Computed values

## Hg2K (Imma)
PET-OMAD-S (machine-learned potential) results
E_f: -0.3 eV atom⁻¹
experiment: formation enthalpy = -18.5 kcal/mol (orthorhombic, 298 K)

## Rh2O3(II)-type Al2O3
HSE06 results
calculated bandgap energy: 7.1 eV
experiment: Al2O3 (phase not stated): band gap = 8.86 eV

## KLuS2 (R-3m), (11-20)-oriented surface, 4.0 Å film
PBE results
EA: 2.4 eV

## 6H-CSi, phosphorus incorporated on the silicon sublattice (site 3 of 3), 1 in 24
PBEsol results
remark: doubtful
net μ_spin per cell: 0.277 μ_B
largest on-site spin moment: 0.011 μ_B

## C2MoSi (P6_3mc), (11-20)-oriented surface, 4.7 Å film
PET-OMAD-S (machine-learned potential) results
surface energy: 1.9 J/m²

## C3NbTaTi (P3m1), neutral antisite titanium on the niobium sublattice, 24-atom cell
revPBE results
DOS near E_F (about ±0.4 eV): 0.317 states/eV per atom

## HgTe (F-43m)
Stillinger-Weber (force field) results
maximum zone-centre vibrational frequency of the computational cell: 170.8 cm^-1

## Ag3Au2Eu (Cmmm)
PBEsol results
V/N: 20 A^3/atom

## galena (PbS) (Fm-3m), neutral Pb vacancy, 32-atom cell, Pb-rich
rSCAN results
formation enthalpy: 2.7 eV

## AlAu3LaSi (P2/m)
PBE results
length of lattice vector a: 5.401 Å
b: 4.465 Å
cell length c: 5.625 Å
D_calc: 10.83 g/cm3
mean nearest-neighbour (NN) spacing: 2.791 Å
mean Si–neighbor distance (8 nearest neighbors): 2.746 Å

## NiCuAl, (110) film, about 12 Å thick, with Ga for the outermost Al
r2SCAN results
vacuum work function: 4.8 eV

## Fe4Ni (Fmmm), (010)-oriented surface, 6.0 Å film
PBEsol results
total magnetic moment per atom: 2.3 μB/atom

## CdCl4Co (C2/m), isolated sheet, 1 layer
rev-vdW-DF2 results
EA: 6.3 eV

## ordered AuBr0.5I0.5 (Amm2), selenium incorporated on the bromine sublattice, 1 in 8
PBE+D3(BJ) results
DOS near E_F (about ±0.4 eV): 0.235 states/eV per atom

## BPd3 (Pnma)
r2SCAN results
DOS near E_F (about ±0.4 eV): 0.371 states/eV per atom

## MoN (P6_3/mmc), (10-10)-oriented surface, 7.4 Å film
PBEsol results
mean nearest-neighbour (NN) spacing: 2.103 Å
z_max − z_min of the slab's atomic positions: 6.256 Å
shortest interatomic distance: 2.083 Å